Computed values

With PBEsol ΔSCF on r2SCAN+rVV10 geometries, we obtain for a C atom (bonded to 2 H and 2 C) of intact adsorbed (2,4-dimethylpentadienyl)(ethylcyclopentadienyl)ruthenium on dehydrated amorphous SiO2 with strained, exposed Si sites and 1.4 free OH/nm² (adsorption density 0.69 nm⁻²) (remark: not checked against measurements; one small patch, and a learned potential made the glass; the surface is metastable, as it has a lower form) a core-level C 1s binding-energy shift (relative to C bonded to 2 H and 2 C in gaseous Ru(EtCp)(dmpd)) of 1.65 eV.